Simulation summary

When the band of the Si-O stretch of OH bonded to Si (mixed with the motion of the slab's own bonds; bend of OH bonded to Si; the higher in wavenumber of 2 such; 4 modes per cell) at the reacting site after the step O-H* + MoCl5 → O-MoCl4* + HCl on (101) surface of α-cristobalite SiO2 with 4.9 Q³ silanols/nm² (in-plane cell area of 1.6 nm²) is calculated with r²SCAN+rVV10 (remark: the product may have lower forms), the bond length averaged over the stretching bonds is 1.618 Å, the interatomic force constant along the bond axis, from the Cartesian Hessian is 28.1 eV/Å² and the participation of the named motion in the band is 60 %.
When the band of the C-C stretch of CH3 bonded to C (mixed with the wag of CH2 bonded to C and Si; one mode per cell) at the reacting site after the step N-H* + Si(nPr)(OMe)3 → N-Si(nPr)(OMe)2* + MeOH on (0001) face of beta-Si3N4 carrying 6.0 NH2 sites and 6.0 NH sites per nm² (in-plane cell area of 1.5 nm²) is calculated with r²SCAN+rVV10 (remark: the product may have lower forms), the bond length averaged over the stretching bonds is 1.524 Å, the interatomic force constant along the bond axis, from the Cartesian Hessian is 18.3 eV/Å² and the participation of the named motion in the band is 63 %.
We ran rev-vdW-DF2 on the band of the antisymmetric Hf-O stretch of O bonded to three Hf (mixed with the bend of OH bonded to two Hf; the highest in wavenumber of 3 such; one mode per cell) at the reacting site after the step O-H* + O-HfCl3* → (O)2HfCl2* + HCl (earlier: HfCl4 binds at O-H and loses Cl as HCl; one surface proton had also moved) on OH-terminated monoclinic HfO2(001) (7.6 bridging OH nm⁻²) (in-plane cell area of 1.1 nm²) (remark: the product may have lower forms) and found that its bond length averaged over the stretching bonds is 1.994 Å.
We ran r²SCAN+rVV10 on the band of the Si-O stretch of O bonded to Hf and Si (mixed with the bend of OH bonded to Si; one mode per cell) at the reacting site after the step O-H* + HfCl4 → O-HfCl3* + HCl on OH-functionalized Si(111) surface with one group bonded to each top-layer Si (in-plane cell area of 1.2 nm²) (remark: an idealized termination; the product may have lower forms) and found that its bond length averaged over the stretching bonds is 1.646 Å, its interatomic force constant along the bond axis, from the Cartesian Hessian is 23.1 eV/Å² and its participation of the named motion in the band is 42 %.